Calculated properties

According to Boltzmann transport at a constant relaxation time (r²SCAN's bands fitted to HSE06's, with spin-orbit coupling), Cs2HgCdBr6 (Fm-3m) (temperature: 600, bands: hse06) has an undoped Seebeck coefficient at 600 K of -267 μV/K.

At the r²SCAN+rVV10 level, the (10-14) surface of Rb2Na2Sn2Sb2BrCl (R3m) (remark: may be polar) shows a specific surface energy of 0.43 J m⁻².